harmonic transition-state theory on r²SCAN+rVV10//rev-vdW-DF2 run on the reaction SiFN(CH3)2* → N(CH3)2* + SiF* on Ni/Si-terminated NiSi(111) (remark: the same calculation in rev-vdW-DF2 missed its lab check on barriers) finished: log10 of the site-normalized backward rate constant in s⁻¹ at unit coverages, 300 °C = 3.6
harmonic transition-state theory on r²SCAN+rVV10//rev-vdW-DF2 run on dissociation of adsorbed CH3NCH2 into CH2NCH2* and H* on Si-terminated t-WSi2(112) (tetragonal) (remark: the same calculation in rev-vdW-DF2 missed its lab check on barriers) finished: log10 of the site-normalized backward rate constant in s⁻¹ at unit coverages, 300 °C = 1.4, log10 of the reaction probability per gas-surface collision at 300 °C = 0.0
harmonic transition-state theory on RPBE//rev-vdW-DF2 run on Al(CH3)3* + TiF4* ⟶ Al(CH3)3F* + TiF3* step at the Al-terminated γ-TiAl (110) slab (remark: may include the slab's own magnetism; a much lower path may exist; only an estimate, as no saddle converged; further bonds break past the saddle) finished: log10 of the site-normalized backward rate constant in s⁻¹ at unit coverages, 300 °C = -1.9
harmonic transition-state theory on optB88-vdW//rev-vdW-DF2 run on the reaction Al(CH3)2* + MoO2F2* → Al(CH3)2F* + MoO2F* on Mo(110) (remark: the same calculation in rev-vdW-DF2 missed its lab check on barriers; a pose with a barely broken bond is lower; only an estimate, as no saddle converged) finished: log10 of the site-normalized backward rate constant in s⁻¹ at unit coverages, 300 °C = 3.1
harmonic transition-state theory on rev-vdW-DF2 run on reaction Ir(acac)3* → Ir(CH3C(O)CC(CH3)O)(acac)2* + H* on Ir(111) precovered with 23.6 B per nm², 1.61 nm² cell, acac: acetylacetonate (remark: this method missed its lab check on clean surfaces' barriers; the surface itself rearranges; the layer rearranges into a higher form than its reference, and a lower one may exist; the search may have missed a lower arrangement of the layer) finished: log10 of the site-normalized backward rate constant in s⁻¹ at unit coverages, 300 °C = -26.2
harmonic transition-state theory on RPBE//rev-vdW-DF2 run on HCO* → CH* + O* step on the Si-terminated PtSi(011) slab (axes b < a < c) (remark: the surface itself rearranges) finished: log10 of the site-normalized backward rate constant in s⁻¹ at unit coverages, 300 °C = 4.3
harmonic transition-state theory on RPBE//rev-vdW-DF2 run on cleavage of one Cl atom from adsorbed SiH2Cl2 to form SiH2Cl* and Cl* on the Sc/Si termination of ScSi(010) (axes chosen so that c < a < b) (remark: the program warned about an electronic state; it probably has a faster way to split; no saddle was found on the path) finished: log10 of the site-normalized backward rate constant in s⁻¹ at unit coverages, 300 °C = 5.3
harmonic transition-state theory on optB88-vdW//rev-vdW-DF2 run on the reaction Br2* → 2 Br* on Si-terminated TaSi2(10-12) (remark: the same calculation in rev-vdW-DF2 missed its lab check on barriers; the saddle is mainly another motion than the bond's breaking; a reactant or product has no intact minimum) finished: log10 of the site-normalized backward rate constant in s⁻¹ at unit coverages, 300 °C = -12.8